Calculated properties

SiSb4 [#148]; r²SCAN+rVV10; volumetric mass density 5.97 g/cc; signed distance to the hull of all other phases (positive above) 82 meV per atom; cohesive energy of the solid 3.12 eV per atom; electronic density of states at the Fermi level N(E_F) 0.32 per eV per atom
Ca2Cu5O7 [#10]; r²SCAN+U+rVV10; volumetric mass density 5.14 g/cc; signed distance to the hull of all other phases (positive above) 65 meV per atom